According to rev-vdW-DF2, the (100) surface of PbSn4SeTe4 (I4/mmm) (8.8 Å film) has an electron affinity of 4.10 eV.

At the AM05 level, the (100) facet of VRb2Cl3F (Immm) (4.2 Å slab) (remark: not the ground state) shows an E_vac − E_VBM of 2.36 eV.

According to HSE06, the (010) facet of calcium bismuth oxide (CaBiO3) (P21/c) (9.0 Å slab) has an electron affinity of 4.01 eV.

At the PBEsol level, B(i) (q = 0) in zirconium titanium molybdenum carbide (Zr3TiMoC5) (Cm) (supercell of 30 atoms) shows a displacement d_max of the most displaced host atom of 0.253 Å.

According to BLYP, D022 vanadium trialuminide has an electronic density of states near the Fermi level (within about 0.4 eV) of 0.286 states/eV per atom.

At the BEEF-vdW level, an ultrathin sheet of BiSb2GaTe6 (Cm) (2 ML) shows a theoretical lowest direct band-gap energy E_dir of 0.489 eV.

According to HSE06, the (010) facet of Sc6Ir5Pt intermetallic (Cmmm) (13.3 Å slab) has a theoretical band gap of 0.00 eV.

According to LDA, a neutral Co vacancy (15-fold site) in Co5Si3 (P63/mcm) (32-atom cell, Co-rich) (remark: doubtful: it includes the strain energy of another functional's geometry) has a ΔE_f of 0.78 eV.

According to PBEsol, the (110) facet of WCr intermetallic (Pm-3m) (6.4 Å slab) has an E_surf of 3.60 J/m².

At the r2SCAN level, Nb2PdTeSe5 (Cm) shows an electronic density of states near the Fermi level (within about 0.4 eV) of 0.182 states/eV per atom.

According to r2SCAN, Si11Ge (C2) has a ρ_calc of 2.852 g cm⁻³, an average nearest-neighbour interatomic distance of 2.374 Å, a lattice parameter a of 8.035 Å, a lattice constant b of 8.062 Å, a lattice parameter c of 6.859 Å and a lattice parameter β (conventional cell) of 90.29 °.

At the BEEF-vdW level, Co(Ge) (q = 0) (9-fold site) in lanthanum cobalt germanide (La2CoGe2) (C2/m) (supercell of 30 atoms) shows an electronic density of states near the Fermi level (within about 0.4 eV) of 0.929 states/eV per atom, an electron spin polarization in an energy window around E_F of -4.65 %, a total spin moment per cell of 0.927 μ_B and a largest atomic spin magnetic moment of 0.923 μ_B.